At the HISS level, near-interfacial O_i defect in an a-HfO2/a-InGa3Zn2O8 stack (0.7 Å into the amorphous HfO2 from interface 1, bonded to 1 O at charge +2, bonded to 2 Hf + 2 Zn at charge -2) (remark: one site in one model; a metastable level in HSE06; includes a wider rearrangement of the stack; not converged with the cell's size; the same calculation in HSE06 missed its lab check) shows a (0/-1) charge transition level above the VBM of amorphous InGa3Zn2O8 of 2.90 eV.